compound & system & functional & remark & electron affinity [eV] \\
\hline
Mg2Fe2Cl2I5Br & sheet & LAK & doubtful & 4.75 \\